Simulation summary

With r2SCAN + SOC + Boltzmann transport with a constant mean free path, we obtain for Zr5Sn3N (space group P63/mcm) (r2SCAN structure) (remark: the same calculation in r2SCAN missed its lab check) an ordinary Hall coefficient R0 at 295 K in a weak field parallel to a (negative for electron-like carriers) of 4.34 ×10⁻¹⁰ m³/C, a weak-field ordinary Hall constant at 295 K for a c-axis field (positive if hole-like) of 11.4 ×10⁻¹⁰ m³/C and an orientation-averaged normal Hall coefficient at 295 K (low field, negative for n-type conduction) of 6.70 ×10⁻¹⁰ m³/C.
Calculations on tetragonal (P42/nmc) HfO2 with Mg on 3.12% of the cation sites and compensating vacancies on 1.56% of the O sites (clamped to the polar phase's (111) plane at +1% biaxial strain, in its own lowest orientation, one quasi-random Hf31MgO63 cell) with r2SCAN+rVV10 (remark: not checked against measurements; the tetragonal cell is distorted, and is tetragonal only on average) yield a pseudocubic lattice parameter, shortest axis of 5.055 angstrom, an intermediate pseudo-cubic cell parameter of 5.082 angstrom and a longest pseudocubic axis of 5.178 angstrom.